When MgLaAg2Ga2 [P-3m1, trigonal] is calculated with PET-MAD-S 1.6 (machine-learned potential), the volume per atom is 21 Å³/atom.

We ran HSE06+D3(BJ) on Sn3GeS2Se6 [P3m1, trigonal] and found that its calculated direct band gap is 1.169 eV and its directional harmonic mean hole mass ⟨1/m_h*⟩⁻¹ is 0.661 m₀.

When PdSnIn2 [Cmmm, orthorhombic] is calculated with PBEsol (remark: without LO-TO splitting), the highest phonon wavenumber at q = 0 (without LO–TO splitting) is 181 cm^-1.

When PtAl4Si [R-3m] is calculated with PBEsol, the volume per atom is 17 Å³/atom.

We ran PBEsol on Sr2PdH4 [I4/mmm, tetragonal] and found that its single-crystal elastic constant C13 is 24.04 GPa, its single-crystal elastic constant C33 is 77.24 GPa, its single-crystal elastic constant C44 is 16.72 GPa, its Poisson's ratio from the Hill-averaged bulk and shear moduli is 0.270, its longitudinal wave speed c_L in a polycrystal is 3.918 km/s and its shear sound speed (polycrystalline) is 2.200 km/s.

When WGeSi [P4/mmm] is calculated with PBEsol, the bulk modulus B is 211 GPa.

We ran r²SCAN on Al3PAs2 [Imm2, orthorhombic] (remark: without LO-TO splitting) and found that its highest phonon wavenumber at q = 0 (without LO–TO splitting) is 423 cm^-1.

We ran r2SCAN-L on PdPt2Sb2 [R-3m, rhombohedral] (uniaxial strain ε = +1% along [1-100]) and found that its DOS within ~0.2 eV of E_F is 0.379 states/eV per atom.

We ran SevenNet-0 (machine-learned potential) on fluorite-type PtGa2 ([001] axis strained by +2%, remaining dimensions unchanged) and found that its E_strain is 1.957 meV per atom and its uniaxial stress (+ tensile, − compressive) is 1.837 GPa.

We ran rev-vdW-DF2 on P2Se3 [P-3m1, trigonal] (at the lattice parameters of As2Se3) and found that its lowest ω_opt(Γ) (< 0 if imaginary) is -102.7 cm^-1.

When rhombohedral BiFeO3 (uniaxial strain ε = -1.5% along [0001]) is calculated with TM, the calculated energy gap is 1.1 eV.

When Na2InGaSe4 [I-42m] is calculated with PBEsol, the electron effective mass is 0.16 m₀.

We ran HLE16 on ordered Si0.5Ge0.5 [P3m1, trigonal] (under 6 GPa pressure) and found that its calculated energy gap is 1.2 eV. Experiment gives Si0.5Ge0.5 (alloy, amorphous) an optical gap of 1.45 eV (film, hydrogenated a-Si,Ge:H, about 50 at.% Ge, glow discharge, Tauc plot).

When Cd5SSe3Te [R3m, rhombohedral] (under 2 GPa pressure) is calculated with PBEsol, the lowest ω_opt(Γ) (< 0 if imaginary) is 18.90 cm^-1.

When gamma-InSe (uniaxial strain ε = -1% along [1-100]) is calculated with LDA, the calculated direct band gap is 0.313 eV. Experiment gives unstrained InSe (rhombohedral, R3m) a smallest direct gap of 1.35 eV.

We ran LDA on InB3P3As [P3m1, trigonal] and found that its ΔH_f is -0.1 eV atom⁻¹.